ordered Sr0.5Ca0.5O (P-6m2, hexagonal), uniaxial ε_[1-100] = +2%, ε_⊥ = 0 by PET-OMAD-S+D3(BJ) (machine-learned potential) => strain-induced change in total energy 3.355 meV/atom, axial stress under uniaxial loading (tensile positive) 3.686 GPa
ordered Sn0.5Ge0.4Si0.1 (Cm, monoclinic), +1% axial strain in the [010] direction by GFN1-xTB (tight binding) => strain-induced change in total energy 0.535 meV/atom, axial stress under uniaxial loading (tensile positive) 0.551 GPa